Calculated properties

Compound  Symmetry  Theory  Remark  net magnetization [Bohr magnetons per atom]
wolframite-type ferric niobate  -  r²SCAN+U  -  0.00
Cr4Ti5SiO18  P-1  r²SCAN+U  -  0.00
Hf3VB8  P6/mmm  LDA  -  0.00
CdIn5O8  F-43m  r²SCAN+rVV10  -  0.00
tetragonal LuHfN₂  P4/mmm, #123  r2SCAN  -  0.00
orthorhombic CsLiZrS₃  Cmcm, #63  HSEsol  -  0.00
cubic GdMnCu₄  F4̄3m, #216  r2SCAN  the magnetic order is undecided  0.00
trigonal Hf₂ON₂  P3̄c1, #165  r2SCAN  -  0.00
trigonal CeHfGeO₆  P312, #149  r2SCAN  -  0.00
monoclinic SnMoO₄  C2/c, #15  r²SCAN+U  -  0.00
monoclinic La₈(N₃)N₄F₁₁  C2/m, #12  r²SCANh  -  0.00
tetragonal CrFeAl₄  P4/mmm, #123  r2SCAN  -  0.00
orthorhombic CoNi₂Si₆  Immm, #71  r2SCAN  -  0.00
Ca2Cu3Zn8Al6  R-3m  r2SCAN  -  0.00
Hg3ZnAu8O16  P-4  r²SCAN+rVV10  -  0.00
Pb2ZnMoO6  Imm2  r²SCAN+U  -  0.00